crystal & symmetry & case & functional & remark & quadrupole coupling eQVzz/h of ¹⁴N [MHz] \\
\hline
wurtzite AlN & P63mc & Li on Al's site next to O on N's site, charge 0, spin 1/2, about Cs symmetry, nucleus: N with 3 Al at 1.82 to 1.85 Å and 1 Li at 1.92 Å, 3.31 Å from the atom with the most spin, mean of 2 alike & DD-PBE0 on HSE06 geometries & the sign means little, as η is near 1 & -0.52 \\